First-principles data

gaseous F2, name: fluorine by binary-encounter-Bethe (BEB) theory on Hartree-Fock orbitals with an ωB97M-V threshold (remark: not checked against measurements) => total electron impact ionisation cross-section at 20 eV 0.186 Å², total electron impact ionisation cross-section at 30 eV 0.839 Å², total electron impact ionisation cross-section at 50 eV 1.70 Å², total electron impact ionisation cross-section at 70 eV 2.12 Å², total electron impact ionisation cross-section at 100 eV 2.37 Å², total electron impact ionisation cross-section at 200 eV 2.29 Å²
OsCp2 adsorbed on hydroxylated α-Al2O3(0001), with 15.3 bridging OH per nm², coverage 0.73 × 10¹⁴ cm⁻², molecular state by ωB97M-V//r2SCAN+rVV10 (remark: not checked against measurements) => electronic adsorption energy ΔE_ads, exothermic negative -0.93 eV
a-In-Ga-O (cation ratio In:Ga = 1:2), Ga atom (bonded to 4 O; 2.88 Å from the defect) at an O vacancy holding one H (charge -1; as H on metal; the missing O was bonded to 1 In and 3 Ga; nearest metals In at 2.0 Å, Ga at 2.1 Å, Ga at 2.2 Å, Ga at 2.4 Å and Ga at 3.2 Å) by r²SCAN (remark: not checked against measurements; a learned potential made the glass; metals trap two of the electrons, and in HSE06 such forms are almost never as stable as charge +1; without the cell's charged background, about 0.2 eV higher per unit of positive charge; with the core hole its sign may differ) => Ga 1s XPS binding energy shift (initial-state approximation) referenced to the mean of all Ga sites in the defect-free film 0.21 eV, Ga 1s BE shift (initial state only, same atom, defective minus pristine) -0.23 eV
LaMg2Ni in Cmcm, r2SCAN structure, axes a < c < b by r2SCAN + Boltzmann transport with a constant mean free path (remark: this method missed its lab check; so anisotropic that a polycrystal's value can lie far from the mean) => apparent carrier concentration from the magnitude of the mean Hall coefficient at 295 K 2.56 ×10²² cm⁻³, 295 K Hall mobility per nm of MFP 1.24 cm² V⁻¹ s⁻¹